Calculated properties

According to SCAN, Pd₃V (space group Pm-3m, No. 221) has a lowest optical phonon at the zone centre (negative if imaginary) of 130.7 cm⁻¹.
According to GGA-PBE, SnLiTeSe (space group R3m, No. 160) has a lowest optical phonon at the zone centre (negative if imaginary) of 75.05 cm⁻¹.
Experimentally, unstrained MgSe (rock-salt, Fm-3m) has an electronic permittivity of 5.95. According to GGA-PBE, MgSe (space group P6₃mc, No. 186) (on the lattice of MgS) has a lowest optical phonon at the zone centre (negative if imaginary) of 28.18 cm⁻¹ and a mean electronic relative permittivity of 4.673.
According to PET-MAD-S 1.6 (machine-learned potential), ZrSiCSn (space group P3m1) has a lowest optical phonon at the zone centre (negative if imaginary) of -55.35 cm⁻¹.
At the PET-OMat-S (machine-learned potential) level, PtVSi (space group F-43m, No. 216) (on the lattice of VRuSi) shows a lowest optical phonon at the zone centre (negative if imaginary) of 262.9 cm⁻¹.
At the PET-OMat-S (machine-learned potential) level, AlGaSb₂ (space group P3m1, No. 156) (-4.5% biaxial strain in the (11-20) plane, other dimensions held) shows a lowest optical phonon at the zone centre (negative if imaginary) of 28.20 cm⁻¹.
At the revPBE level, wurtzite CuCl (space group P63mc) (+0.8% uniaxial strain along [1-100]) shows a lowest optical phonon at the zone centre (negative if imaginary) of 31.72 cm⁻¹.
According to GGA-PBEsol, hexagonal Li₃P (+3% biaxial strain in the (0001) plane, other dimensions held) has a lowest optical phonon at the zone centre (negative if imaginary) of 119.2 cm⁻¹.
In experiments on unstrained SrSe (Fm-3m), the electronic permittivity is 4.24 and the refractive index is 2.22 (at 589 nm). According to GGA-PBEsol, rock salt SrSe (+1.2% uniaxial strain along [001]) has a lowest optical phonon at the zone centre (negative if imaginary) of 124.1 cm⁻¹, a mean electronic relative permittivity of 5.380, a long-wavelength refractive index (mean over directions) of 2.319 and a birefringence (extraordinary less ordinary index) of -0.006.
According to GGA-PBEsol, ScInO₃ (space group R32, No. 155) has a lowest optical phonon at the zone centre (negative if imaginary) of 156.1 cm⁻¹.
According to GGA-PBEsol, AlGaY₂O₆ (space group P-6m2, No. 187) has a lowest optical phonon at the zone centre (negative if imaginary) of 106.3 cm⁻¹.
According to GGA-PBEsol, Cs₂SeBr₆ (space group Fm-3m, No. 225) (+1.2% uniaxial strain along [111]) has a lowest optical phonon at the zone centre (negative if imaginary) of 36.31 cm⁻¹, a mean electronic relative permittivity of 4.459, a long-wavelength refractive index (mean over directions) of 2.112 and a birefringence (extraordinary less ordinary index) of -0.023.